First-principles data

Sn_In defect near the interface between amorphous HfO₂ and the amorphous In₃GaZn₂O₈ beneath it, at a depth of 1.8 Å in amorphous In₃GaZn₂O₈ from interface 2, 6-fold coordinated by O; HSE (remark: one site in one model; shallow levels aren't counted); stable charge across the gap of amorphous In3GaZn2O8 1 e
initially bare Au(100), after adsorbing 11.9 I per nm², removal of one surface atom as AuI3(g), 1.34 nm² cell; rev-vdW-DF2//r2SCAN+rVV10 (remark: not checked against measurements; a lower structure may exist; a rebuilt layer, which a real surface needn't reach; an upper bound); removal energy (at the easiest site found, with any ligands taken from the surface) 2.16 eV
rutile SnO₂ [No. 136], yttrium atom occupying a tin lattice site (Y(Sn)), spin magnetic moments of 2 and 1 μB in charge states +1 and 0, respectively; DD-r2SCAN (remark: such values missed their lab check); vertical emission energy if radiative (electron capture at charge +1) 1.62 eV; vertical photoionization energy (hole release from charge +1) 2.37 eV
hydroxylated m-HfO₂(1̄11) with 2.3 terminal OH, 2.3 bridging OH and 2.3 H₂O per nm², C atom (in C12H33HfN4; bonded to 3 H and N; C-N 1.46 Å; one of 3 alike) of reacted Hf(NEtMe)4 (turned into C12H33HfN4 (with H from the slab, on Hf and O)), coverage = 0.76/nm2; r2SCAN+rVV10 (remark: other products may be lower); shortest bond length C-H 1.09 Å; longest bond length C-H 1.10 Å; height above the adsorbate-free surface's top heavy atom 3.5 Å